With r²SCAN on HSE06 geometries, we obtain for a substitutional scandium impurity at the silicon site (Sc_Si) in sinoite (Si2N2O) (charge 0, spin 1/2, about C1 symmetry, nucleus: Sc with 1 O at 1.87 Å and 4 N at 1.98 to 2.86 Å, part of the defect, 2.19 Å from the atom with the most spin) a spin density integrated over the atom's Voronoi cell of -0.012 electrons.
With DFT-HSE06, we obtain for a Si dangling bond (backed by three C) with added NH2 near the interface of nitrided SiO2 on the polar faces of 4H-SiC (0.7 Å into the 4H-SiC from interface 1 (4H-SiC Si face (0001), SiO2 nitrided)) (remark: one site in one model; the site was built around H, so may be tight; a lower structure may be missing; its depth differs with its charge; not checked against measurements) a passivation reaction energy (negative if exothermic) exchanging atoms with N2 molecules and H2 molecules (Fermi level at mid-gap of 4H-SiC) of -2.95 eV and a reaction energy of passivation by NH3 with 1/2 H2 released (negative if exothermic), EF at mid-gap of 4H-SiC of -1.84 eV.
Calculations on a substitutional hafnium impurity at the zinc site (Hf_Zn) in ordered Mg0.125Zn0.875Se (space group No. 216) (chemically ordered alloy, 4b site, 4 Se neighbors, mean bond length 2.47 Å) with DFT-HSE06 (remark: a lower state may be missing; spin-orbit coupling matters here, and is left out; less sure for a partly filled d or f shell; the host's gap may be too narrow) yield an ε(+/2+) − Ev of 1.71 eV and an Ec − ε(+/2+) of 0.79 eV.
With DD-PBE0 on HSE06 geometries, we obtain for the oxygen–oxygen complex (O_C–O_C) in diamond (C) (charge +1, spin 1/2, about Cs symmetry, nucleus: C with 3 C at 1.47 to 1.49 Å, with the most spin) a carbon-13 contact hyperfine coupling of 160 MHz, a dipolar part of the ¹³C hyperfine interaction, (A∥ − A_iso)/2 of 75.2 MHz and a spin density integrated over the atom's Voronoi cell of 0.633 electrons.
Calculations on the gas-phase abstraction Sc(Me-amd)Cp2 + OH → Sc(CH3NC(CH3)NCH2)Cp2 + H2O (Me-amd: N,N'-dimethylacetamidinate) with ωB97M-V//ωB97X-D3(BJ) (remark: this method missed its lab check on transition metals' reaction enthalpies) yield a ΔH_rxn at 298 K of -132.8 kJ/mol, a ΔGr at 1 bar and 100 °C of -132.3 kJ/mol, a ΔGr at 1 bar and 200 °C of -132.8 kJ/mol, a ΔGr at 1 bar and 300 °C of -133.4 kJ/mol and a ΔGr at 1 bar and 400 °C of -134.2 kJ/mol.
With r²SCAN+rVV10, we obtain for the etch step (*Ge)GeF3 + F(g) → *Ge• + GeF4(g) (F• breaking the last Ge-Ge back bond; once the site has reacted with 2 F2) on Si0.5Ge0.5(100)-(2×1), with one F on each dimer atom (1.22 nm² cell) (remark: this method missed its lab check on barriers; no saddle was found; one random arrangement of the alloy; other bonds change too; semilocal DFT tends to lower or remove radicals' barriers) an overall barrier including desorption (largest rise from any state to a later one) of 0.65 eV.
With DFT-r2SCAN, we obtain for Zr on W's site in amorphous W4N (mean over sites) (remark: a learned potential made the glass) an electrons lost by Zr according to Bader charge analysis of 1.38 e, an atomic volume of Zr from Bader analysis of 12.8 Å³, a magnetic moment of the zirconium atom, m(Zr) of 0 μ_B and a separation of the zirconium atom from its closest neighbor of 2.45 Å.
Calculations on an O atom (bonded to 2 Ga and 1 Zn; 3.62 Å from the defect) at an O vacancy (charge +2; the missing O was bonded to 2 Ga and 2 Zn; nearest metals Ga at 1.8 Å, Ga at 2.0 Å, Zn at 2.1 Å, Zn at 2.6 Å and Zn at 3.4 Å) in amorphous gallium zinc oxide with an atomic Ga:Zn ratio of 1:1 with LAK on r²SCAN geometries (remark: such values missed their lab check; a learned potential made the glass) yield an oxygen-17 quadrupolar coupling C_Q of 5.16 MHz.
Calculations on an ordered monolayer of the amine C8H19N (R-NH2 → RNH2*, R = octyl) on unmodified silver (111) (coverage 3.97 molecules nm⁻², 2 per surface cell) with rev-vdW-DF2 (remark: not checked against measurements) yield a bare-substrate work function of 4.78 eV.
With DFT-HSE06, we obtain for the silicon–arsenic complex (Si_i–As_Si) in Si-I (total magnetization (μB): 1 for q = 0, 0 for q = -1) (remark: it has rearranged away from the named sites) a configuration coordinate displacement ΔQ for the 0/-1 transition of 5.63 amu^½ Å and a largest atomic displacement between the 0 and -1 charge states of 0.61 Å.
With DD-PBE0 on HSE06 geometries, we obtain for Mg on Al's site next to Zr on Al's site in alpha-Al2O3 (space group R-3c) (charge +1, spin 1/2, about C1 symmetry, nucleus: Al with 6 O at 1.85 to 1.95 Å, 3.28 Å from the atom with the most spin) (remark: the isotropic part lacks core polarization) an isotropic ²⁷Al HFCC of -8.81 MHz and a ²⁷Al anisotropic hyperfine constant b (A∥ = a + 2b) of 0.59 MHz.
With HISS, we obtain for a Ge dangling bond (backed by three O) with added OH near the interface of nitrided GeO2 on Ge(001) (5.1 Å into the a-GeO2 from interface 1) (remark: one site in one model; shallow levels aren't counted; a lower structure may be missing) a thermodynamically stable charge state across the entire band gap of Ge of 0.00 e.
Calculations on a Zn atom (neighbours O at 1.96, 1.99, 2.04 and 2.43 Å; H at 1.60 Å; nearest metal Ga at 2.91 Å; 1.6 Å from the defect) at an O vacancy holding one H (charge -1; as H on metal; the missing O was bonded to 2 In and 2 Zn; nearest metals Zn at 1.7 Å, Zn at 1.9 Å, In at 2.4 Å, Zn at 2.5 Å and Ga at 3.2 Å) in amorphous mixed oxide of indium, gallium and zinc in the atomic proportions 3:1:1 with DFT-r2SCAN (remark: such values missed their lab check; a learned potential made the glass; it may ionize in a larger cell; metals trap two of the electrons, and in HSE06 such forms are almost never as stable as charge +1; includes a lasting rearrangement of the glass) yield an electric quadrupole interaction constant C_Q(⁶⁷Zn) of 18.3 MHz and an electric field gradient asymmetry parameter of 0.35.
Calculations on an O atom (bonded to 1 In and 2 Ga; 2.93 Å from the defect) at interstitial H (charge +1; as a hydroxyl; nearest metals Ga at 2.5 Å, In at 2.5 Å, Ga at 2.7 Å, In at 2.7 Å and Ga at 3.0 Å) in amorphous indium gallium oxide with an atomic In:Ga ratio of 3:1 with DFT-r2SCAN (remark: such values missed their lab check; a learned potential made the glass; includes a lasting rearrangement of the glass) yield an oxygen-17 quadrupolar coupling C_Q of 4.17 MHz and an electric field gradient asymmetry parameter of 0.56.
With r²SCAN+rVV10, we obtain for NO on an initially clean (111) surface of Cu2O (associative (non-dissociative) adsorption at 0.81 nm⁻²) (remark: distant slab atoms move, so it may depend on the cell's size; the surface is metastable, as it has a lower form) a surface deformation energy of 0.20 eV, an E(adsorbate in adsorbed geometry) − E(relaxed free adsorbate) of 0.02 eV, an adsorbate-surface interaction energy E_int at the adsorbed geometry of -1.51 eV, a change in nonlocal dispersion energy on adsorption of -0.12 eV, a change in zero-point energy upon adsorption of 0.04 eV and a top harmonic vibrational wavenumber of the adsorbate of 1748 cm^-1.
Calculations on the scandium–scandium complex (Sc_Hf–Sc_Hf) in ordered Hf0.5Zr0.5O2 (space group No. 7) (polar orthorhombic, layer-by-layer Hf/Zr ordering on (001), defect charge -1, total spin 1/2, defect point group ≈ C1) with PBEsol on HSE06 geometries (remark: this charge is never the stable one) yield a N↑ − N↓ summed over all Hf atoms of 0.00 electrons, a N↑ − N↓ summed over all O atoms of 1.04 electrons, a N↑ − N↓ summed over all Sc atoms of -0.02 electrons and a N↑ − N↓ summed over all Zr atoms of -0.02 electrons.
With r²SCAN molecular dynamics, we obtain for the recoil ejection of S from the surface of initially bare Mo(110), then modified (added S: 14.3 per nm²) (kick along the outward normal to the S atom, which has 1 S-Mo bond to the surface and is outermost, 0.84 nm² cell at 0 K, one trajectory after a recoil of 6.231 eV) a S restoring force (t = 127.18 fs) of 0.22 eV/Å.
Calculations on an O atom (bonded to 3 Ga; 3.20 Å from the defect) at interstitial H (charge -1; as a hydroxyl; nearest metals Ga at 2.4 Å, Ga at 2.7 Å, Ga at 2.7 Å, Zn at 2.7 Å and Zn at 2.7 Å) in amorphous mixed oxide of indium, gallium and zinc in the atomic proportions 1:3:2 with LAK on r²SCAN geometries (remark: such values missed their lab check; a learned potential made the glass; metals trap two of the electrons, and in HSE06 such forms are almost never as stable as charge +1; includes a lasting rearrangement of the glass) yield an oxygen-17 quadrupolar coupling C_Q of 5.09 MHz.
With optB88-vdW//rev-vdW-DF2, we obtain for the reaction CH3N(CH2)CH2* → CH2NCH2* + CH3* on Al/Cu-terminated η2-CuAl(001) (axes b < c < a) (remark: the same calculation in rev-vdW-DF2 missed its lab check; a stray imaginary mode, so a lower structure may lie near) a transition-state energy relative to the adsorbed reactant of 1.78 eV.
With HSE06 + one-dimensional multiphonon theory, we obtain for P on C's site next to a vacancy of C in 4H-SiC (space group P63mc) (on the quasi-cubic site of C and the quasi-cubic site of C, net spin 0 μB at charge +3 and 1 μB at charge +2) (remark: the pair isn't bound at some charges; the repulsion is overstated; such values missed their lab check badly, and real capture can be far faster) a σp(T = 300 K) for direct multiphonon capture of a hole at a defect of charge +2 of 1.2e-19 cm², a σp(T = 150 K) for direct multiphonon capture of a hole at a defect of charge +2 of 3.6e-21 cm², a σp(T = 450 K) for direct multiphonon capture of a hole at a defect of charge +2 of 6.6e-19 cm², a nonradiative hole capture coefficient at room temperature, direct multiphonon emission, for a centre initially in charge state +2 of 1.1e-12 cm³/s and an activation energy of the hole capture cross section near 300 K for charge state +2 of 0.12 eV.
With PBE0-D3(BJ)//ωB97X-D3(BJ), we obtain for the gas-phase dissociative electron attachment e⁻ + V(NtBu)I3 → V(NtBu)I2 + I⁻ (remark: not checked against measurements; the double hybrid and the other functionals disagree) a thermochemical onset at 0 K of -0.80 eV.
Calculations on one N2 molecule in a-TiO2 (at the bottleneck of one simulation cell, centered 1.57 Å from the nearest atom of the unperturbed glass, shortest guest–host contact N···O 2.17 Å) with PBE0-D3(BJ) on r²SCAN+rVV10 geometries (remark: not checked against measurements; a learned potential made the glass; bonds of the glass change; the gas only turns or shifts at the saddle; the barrier is only a lower bound for its path; a lower path may be missing) yield a gas permeation barrier, taken as the maximum insertion energy along the easiest path through the glass with respect to the free gas of 4.56 eV and an overall diffusion barrier along the optimal minimum-energy path (MEP) through the glass, referenced to the lowest-energy site of 3.78 eV.
Calculations on an In atom (bonded to 5 O; 3.45 Å from the defect) at an O vacancy holding two H (charge 0; as two H on metals; the missing O was bonded to 3 In; nearest metals In at 1.9 Å, In at 2.1 Å, In at 2.3 Å, In at 3.1 Å and Ga at 3.4 Å) in amorphous mixed oxide of indium, gallium and zinc in the atomic proportions 2:1:1 with DFT-r2SCAN (remark: such values missed their lab check, which had only other elements; a learned potential made the glass) yield a ¹¹⁵In NQCC (C_Q) of -204 MHz and an electric field gradient asymmetry parameter of 0.76.
With harmonic transition-state theory on rev-vdW-DF2, we obtain for the reaction Pt(CH3)2(CO)2* → Pt(CH3)2(CO)* + CO* on Si-terminated PtSi(011) (axes b < a < c) precovered with 5.7 I per nm² (supercell area of 1.58 nm²) (remark: this method missed its lab check on clean surfaces' barriers; the barrier may be too high, as the path starts above the reactants' lowest state; no saddle was found on the path; may be too fast, as any rise to the separated fragments isn't counted) a log10 γ (reaction probability per gas-phase collision with the surface, no blocking by the layer, 300 °C) of -7.1.
Calculations on the vacancy–phosphorus complex (Va_Hf–P_Si) in HfSiO4 (space group No. 141) (orthorhombic C_2v center, charge q = -3) with RPBE at r²SCAN's lattice yield an average P–O bond length over 2 bonds to the defect P of 1.506 Å.
Calculations on a ferroelectric Pca2_1 Hf0.5Zr0.5O2(111) film sandwiched between Ru(0001) electrodes under short-circuit conditions (6 cation planes thick, ordered alloy, hcp Ru strained to fit the film, abrupt single-domain model, polarization counted from cubic fluorite, with Hf in place of all the outermost cations at its top interface) with PBEsol on r²SCAN+rVV10 geometries (remark: not checked against measurements) yield an average electron barrier of the two contacts, poled up minus poled down of -0.02 eV and an energy difference between polarization states (up minus down) of -0.01 J/m^2.
With rev-vdW-DF2, we obtain for SiHCl3 adsorbed on Si-terminated C54-TiSi2(111) precovered with 3.9 (Cp) per nm² (supercell area of 1.82 nm²) (remark: the layer has a lower arrangement that the search missed) a longest intra-adsorbate Cl-Si bond length of 2.05 Å and an intra-adsorbate Si–H bond length of 1.48 Å.
With r²SCAN+rVV10, we obtain for a ferroelectric Pca2_1 ZrO2(111) film sandwiched between Ru(0001) electrodes under short-circuit conditions (6 cation planes thick, hcp Ru strained to fit the film, abrupt single-domain model, polarization counted from cubic fluorite, with 1 O removed for each outermost cation at its top interface, polarized toward the top interface) (remark: not checked against measurements) a through-thickness electric field in the film (positive along P, negative against it) of -2.2 MV/cm.
Calculations on the aqueous etching reaction in which HF acts with H3PO4 to split the Si–N bond of Si(OH)F2-NHSiH3 (a model cluster for Si3N4) (explicit solvation by 3 extra waters, 1 molar etchant in preassociated form, associative channel) with ωB97M-V/SMD//B3LYP-D4 (remark: this method missed its lab check) yield a relative electronic energy of the pre-reactive complex (separated reactants set to zero) of -34.0 kJ/mol, a TS1 electronic energy relative to the free reactants (Si-F bond forms) of -20.8 kJ/mol, an electronic energy of intermediate 1 (adduct) referenced to the infinitely separated reactants of -55.6 kJ/mol, a second-step (H transfer) transition-state electronic energy relative to the reactants at infinite separation of -53.5 kJ/mol, an electronic energy change on forming the second intermediate (an adduct) from the isolated reactants of -95.0 kJ/mol and a ΔEel(separated reactants → product complex) of -122.3 kJ/mol.
With rev-vdW-DF2, we obtain for the reaction Hf(N(CH3)2)(NH2)(Cp)* → Hf(N(CH3)2)Cp(NH)* + H* on Hf/N-terminated HfN(100) (remark: this method missed its lab check; the barrier may be too low, as DFT didn't follow the whole path) a transition-state energy relative to the adsorbed reactant of 0.85 eV.
Calculations on an O atom (bonded to 2 In and 2 Zn; 3.68 Å from the defect) at an O vacancy (charge +2; the missing O was bonded to 1 In and 3 Zn; nearest metals In at 1.9 Å, Zn at 2.2 Å, Zn at 2.6 Å, Zn at 3.0 Å and Zn at 3.3 Å) in amorphous In-Zn oxide (In:Zn = 1:1) with DFT-r2SCAN (remark: not checked against measurements; a learned potential made the glass; includes a lasting rearrangement of the glass; without the cell's charged background, about 0.2 eV higher per unit of positive charge; with the core hole its sign may differ) yield an initial-state chemical shift of the O 1s binding energy from its mean in the defect-free film of -0.01 eV and a change in the atom's initial-state O 1s binding energy on introducing the defect of 0.21 eV.
Calculations on an O atom (bonded to 1 In and 2 Ga at 1.85 to 2.24 Å) in amorphous indium gallium oxide with an atomic In:Ga ratio of 1:1 (no defects, quench #6) with LAK on r²SCAN geometries (remark: such values missed their lab check; a learned potential made the glass) yield an oxygen-17 quadrupolar coupling C_Q of -4.24 MHz.